DFT results

Al2Cd2S2Se3 [P-3m1] by r2SCAN meta-GGA (remark: doubtful: it includes the strain energy of another functional's geometry) -> formation energy -0.92 eV per atom